Calculated properties

- Pd2Al3 (space group P-3m1), cleavage on the (01-12) plane, D513 structure, cut between atomic planes 1.93 Å apart, with Pd and Al outermost on both sides: r²SCAN (remark: not checked against measurements; the indices depend on the axes' setting, which may be turned 180° about c from the usual one) relaxed work of separation (both faces together, in the 1×1 cell) 3.29 J/m², rigid work of separation (both faces together, unrelaxed) 3.41 J/m², peak traction (in rigid separation) 22.3 GPa, opening at the peak traction 0.6 Å, rigid work of separation per broken bond 0.50 eV
- amorphous InGaZnO4 with 6.9 OH groups/nm², N atom (in C6H19N3OTa; bonded to 2 C and Ta; one of 2 alike) of the adsorbed product of the step O-Ta(NMe2)4* + H2O → O-Ta(NMe2)3(OH)* + HNMe2 (earlier: Ta(NMe2)5 binds at O-H and loses NMe2 as HNMe2), coverage 0.86 per nm²: r2SCAN ΔSCF on r2SCAN+rVV10 geometries (remark: not checked against measurements; one small patch, and a learned potential made the glass; the surface is metastable, as it has a lower form; the product may have lower forms) core-level N 1s binding-energy shift (relative to N bonded to 2 C and Ta in gaseous Ta(NMe2)5, a mean over 5 such atoms) -0.19 eV, initial-state part of the N 1s shift (relative to N bonded to 2 C and Ta in gaseous Ta(NMe2)5, a mean over 5 such atoms) 0.57 eV, final-state (screening) part of the N 1s shift (relative to N bonded to 2 C and Ta in gaseous Ta(NMe2)5, a mean over 5 such atoms) -0.76 eV
- Ga dangling bond (backed by three N) with the Ga replaced by Zn, near the interface of Si3N4 on the polar faces of GaN, 0.6 Å into the GaN from interface 1, the Ga face, (0001), of GaN against Si3N4: r²SCAN (remark: one site in one model; not checked against measurements) passivation reaction energy (negative if exothermic) exchanging atoms with hcp Zn and α-Ga (Fermi level at mid-gap of GaN) 0.32 eV
- CuAu-type In0.5Ga0.5As, tellurium–vacancy defect pair (Te_As–V_Ga), In and Ga in alternate (001) planes (the real alloy is mostly random), charge -2, atom: Te with 1 Ga at 2.65 Å and 2 In at 2.80 Å, part of the defect: r²SCAN Bader charge of Te (ground state) -0.44 e
- amorphous oxide of Ga and Zn in the atomic ratio 2:1, Ga atom (bonded to 5 O; 3.95 Å from the defect) at an O vacancy (charge 0; the missing O was bonded to 2 Ga and 1 Zn; nearest metals Ga at 1.4 Å, Zn at 1.7 Å, Ga at 1.8 Å, Zn at 3.3 Å and Ga at 3.5 Å): r²SCAN (remark: not checked against measurements; a learned potential made the glass; with the core hole its sign may differ) initial-state Ga 1s binding-energy shift (relative to its element's mean in the defect-free film) -0.24 eV, initial-state Ga 1s binding-energy shift (relative to the same atom without the defect) 0.04 eV
- adsorbate-free Pd(111), C atom (bonded to 2 O and C) of intact adsorbed acetic acid, coverage 0.95 per nm²: r2SCAN on r2SCAN+rVV10 geometries Bader charge of C (ground state) 1.59 e, Bader charge of C (with the core hole, counting its charge) 0.36 e, adsorbate's gain of Bader electrons with the core hole (which overstates the charge transfer) 0.83
- CH3OH adsorbed on the (10-11) facet of Ni2Al3 with Al as the terminating layer: rev-vdW-DF2 (remark: this method missed its lab check) adsorption energy (negative if bound) -0.93 eV, formation energy (against CH4(g), H2O(g) and H2(g)) 0.24 eV
- 4H-SiC, aluminum–boron defect pair (Al_Si–B_C), 4H polytype, charge +1, spin 1/2, on the hexagonal site of Si and the quasi-cubic site of C, about Cs symmetry, nucleus: Si with 4 C at 1.88 to 1.89 Å, 4.74 Å from the atom with the most spin, mean of 2 alike: HSE06 (remark: this charge is never the stable one; probably depends on the cell's size; rough, as it's sensitive to the k-mesh; the isotropic part lacks core polarization) principal ²⁹Si hyperfine value (smallest in size) 7.57 MHz, principal ²⁹Si hyperfine value (middle in size) 13.9 MHz, principal ²⁹Si hyperfine value (largest in size) 14.2 MHz
- CH3* on Al-terminated D0₂₃ (tI16) ZrAl3(110): rev-vdW-DF2 shortest bond from adsorbate C to surface Al 2.00 Å, C-H bond length within the adsorbate 1.10 Å
- bcc W Σ17(530)/[001] symmetric tilt GB with Cl solute atoms, 1.14 solute atoms per nm²: RPBE (remark: the same calculation in r2SCAN missed its lab check) segregation energy from its most stable site in bulk W (negative if bound) (most stable site) -2.41 eV
- HCOOH adsorbate on an unpassivated Si0.5Ge0.5(100) substrate, p(2×2) buckled-dimer reconstruction, coverage 0.82 per nm², intact: r2SCAN+rVV10 (remark: one random arrangement of the alloy) deformation energy of the surface 0.25 eV, deformation energy of the adsorbate 0.37 eV, interaction energy of the deformed adsorbate and surface -1.87 eV, nonlocal dispersion term of the adsorption energy -0.16 eV, zero-point energy change on adsorption 0.00 eV, highest harmonic wavenumber of the adsorbate 3123 cm-1
- a-C:H with 36 at.% H (modeled as C96H54), reaction C-C + HBr → C-Br + H-C of one molecule with one C-C bond, at one 1.58 Å bond picked for a low transition state, with the attacked C bonded to 4 C, and the leaving C to 1 H and 2 C at angles of 110° and 125° to the bond: transition-state theory on r2SCAN+rVV10 (remark: not checked against measurements; the glass is a bond-switching model; may be several orders of magnitude too high; a higher saddle may lie on the way; no tunnelling or back reaction) log10 of the rate per bond in s⁻¹ (in equilibrium with the gas at 1 bar, 25 °C) -19.5
- substitutional Ge on the W site in amorphous Ta40W35Si25, mean over sites: RPBE on r2SCAN geometries (remark: not checked against measurements; a learned potential made the glass; only 1 site gave a value; sites were chosen for an easy hop of the host's atom) binding energy to a neighbouring W vacancy (positive if they attract) 0.26 eV, barrier to hop into a neighbouring W vacancy 1.12 eV, activation energy of the vacancy hop relative to W's own (barrier difference less binding) -1.73 eV
- amorphous oxide of Ga and Zn in the atomic ratio 1:1, O atom (of a hydroxyl; neighbours Zn at 2.05 Å (which has 4 O), Ga at 2.08 Å (5 O), Zn at 2.15 Å (4 O); H at 0.978 Å; 0.98 Å from the defect) at interstitial H (charge +1; as a hydroxyl; nearest metals Zn at 2.4 Å, Ga at 2.4 Å, Zn at 2.4 Å, Ga at 2.6 Å and Zn at 3.0 Å): r²SCAN (remark: such values missed their lab check; a learned potential made the glass) quadrupole coupling C_Q of ¹⁷O -5.67 MHz, field-gradient asymmetry η 0.28
- gas-phase conversion of GaH2(C2H5) to GaH3 via protonolysis by H2 with release of C2H6: PW6B95-D3(BJ)//ωB97X-D3(BJ) (remark: the same calculation in ωB97M-V missed its lab check on activation energies) activation enthalpy at 298 K (from separated reactants, singlet path) 123.2 kJ/mol
- iridium replacing one silicon atom 2.8 Å beneath the C54-phase TiSi2(131) surface terminated by silicon and titanium, axes a < b < c, Ir relaxes off the site: BEEF-vdW on rescaled rev-vdW-DF2 geometries (remark: the same calculation in rev-vdW-DF2 missed its lab check on pure metals) substitution energy (Ir taken from solid Ir, Si returned to solid Si) 0.43 eV, segregation energy (from the like site 4.6 Å deep, negative if this site is favored) -0.60 eV